DFT results

- Na2BaMg2Ge2 (R-3m): PBE volume 27 Å³/atom